* Ti₂CH (R-3m, rhombohedral), in the unit cell of Hf₂CH: GGA-PBEsol average nearest-neighbour interatomic distance 2.240 Å, average distance from the Ti site to its 6 nearest neighbors 2.298 Å
* Cd₃InAlO₆ (R3m, rhombohedral), in the unit cell of Zn₃InAlO₆: GGA-PBEsol average nearest-neighbour interatomic distance 1.937 Å, average distance from the Cd site to its 4 nearest neighbors 2.034 Å
* TiTa₂C₃ (P-3m1, trigonal), in the unit cell of HfTa₂C₃: r²SCAN average nearest-neighbour interatomic distance 2.252 Å, average distance from the Ti site to its 6 nearest neighbors 2.255 Å
* Ag₂Ga (P-62m, hexagonal), biaxially strained by +1% in the (0001) plane, cell otherwise fixed: GGA-PBE average nearest-neighbour interatomic distance 2.786 Å, minimum first-shell distance around Ga 2.743 Å, maximum distance from Ga to its first-shell neighbors 2.948 Å
* ordered ZrSe₀.₂₅Te₁.₇₅ (P3m1, trigonal), in the unit cell of Mo₄SeTe₇: rVV10 average nearest-neighbour interatomic distance 2.857 Å, average distance from the Zr site to its 6 nearest neighbors 2.868 Å
* SnSi3O8 (C2), +3% biaxial strain in the (001) plane, other dimensions held: GGA-PBEsol average nearest-neighbour interatomic distance 1.650 Å, minimum first-shell distance around O 1.616 Å, maximum distance from O to its first-shell neighbors 1.636 Å
* NaYbS₂ (R-3m, rhombohedral), in the unit cell of NaYbSe₂: GGA-PBEsol average nearest-neighbour interatomic distance 2.818 Å, average distance from the S site to its 6 nearest neighbors 2.899 Å
* MgGeN₂ (Pna2₁, orthorhombic), in the unit cell of MgSiN₂: GGA-PBEsol average nearest-neighbour interatomic distance 1.858 Å, average distance from the Ge site to its 4 nearest neighbors 1.820 Å
* MgZnSn₄O₁₀ (Amm2, orthorhombic), biaxially strained by +2% in the (001) plane, cell otherwise fixed: r²SCAN average nearest-neighbour interatomic distance 2.032 Å, minimum first-shell distance around Zn 1.965 Å, maximum distance from Zn to its first-shell neighbors 2.392 Å
* SnReSe₄ (P3m1, trigonal), in the unit cell of SnReS₄: rev-vdW-DF2 average nearest-neighbour interatomic distance 2.589 Å, average distance from the Se site to its 3 nearest neighbors 2.590 Å
* tetragonal Sr₂NiMoO₆, uniaxial strain ∥ [100]: +3%, transverse dimensions constant: r²SCAN average nearest-neighbour interatomic distance 2.080 Å, minimum first-shell distance around Sr 2.640 Å, maximum distance from Sr to its first-shell neighbors 2.988 Å
* Ga4TeSe2S (R3m), +2.4% biaxial strain in the (0001) plane, other dimensions held: PBE+D3(BJ) average nearest-neighbour interatomic distance 2.490 Å, minimum first-shell distance around Ga 2.444 Å, maximum distance from Ga to its first-shell neighbors 2.631 Å
* WRuIr₂O₈ (Cmmm, orthorhombic), biaxially strained by -3% in the (100) plane, cell otherwise fixed: GGA-PBE average nearest-neighbour interatomic distance 1.931 Å, minimum first-shell distance around Ir 1.944 Å, maximum distance from Ir to its first-shell neighbors 2.003 Å
* Ti5MoN6 (C2/m), -3.6% uniaxial strain along [001], other dimensions held: r²SCAN average nearest-neighbour interatomic distance 2.068 Å, minimum first-shell distance around Mo 2.128 Å, maximum distance from Mo to its first-shell neighbors 2.149 Å
* YScAlN3 (P3m1), +2.4% uniaxial strain along [1-100], other dimensions held: LDA average nearest-neighbour interatomic distance 2.201 Å, minimum first-shell distance around Y 2.339 Å, maximum distance from Y to its first-shell neighbors 2.346 Å
* Pd₇Al₂Ga₂ (P-6m2, hexagonal), in the unit cell of Ni₇Al₂Ga₂: GGA-PBE average nearest-neighbour interatomic distance 2.398 Å, mean radius of the first coordination shell around the palladium site 2.574 Å